Compound & Symmetry & Method & Theoretical band gap [eV] \\
\hline
Ag2InAsTe4 & I-4 & r²SCAN+rVV10 & 0.71 \\
HfP2O7 & Pnnm, No. 58 & r2SCAN & 5.58 \\
NaNb6O15F & Amm2, No. 38 & HSE06 & 3.02 \\
LuRh3 & Pm-3m & r2SCAN & 0.00 \\
barium beryllium titanium oxide BaBeTiO4 & Cm, No. 8 & HSE06 & 5.83 \\
potassium uranium tin sulfide K3USn2S6 & C2/m, No. 12 & HSE06 & 1.67 \\
niobium iron germanide NbFeGe & P-62m, No. 189 & r2SCAN & 0.00 \\
BaCa2OsO6(O2) & P-1, No. 2 & HSE06 & 0.93 \\